First-principles data

formula & space group & case & experimental value & functional & result \\
\hline
Cu (copper) & - & (0 0 1) face, 10.7-Å-thick slab & Cu (Fm-3m): mean surface energy 1.72 J/m² (at melting point) & DFT-PBEsol & surface energy γ 1.84 J/m2 \\
SrSi2 & P4132 & Ga substituting for Si, 1 in 16 & - & DFT-r2SCAN & lattice parameter a 6.551 Å; doped-site bond distance d_avg, averaged over the 3 nearest neighbours 2.449 Å; volume change per atom 0.364 % \\
wurtzite lithium chloride & - & (11-20) face, 11.8-Å-thick slab & - & DFT-PBE & average nearest-neighbor distance ⟨d_NN⟩ 2.343 Å; vertical distance between the film's topmost and bottommost nuclei 9.956 Å; min. internuclear distance 2.291 Å \\
Pb2Zn3SiCl18 & - & atomically thin sheet & - & DFT (LDA) & ionization potential 7.78 eV \\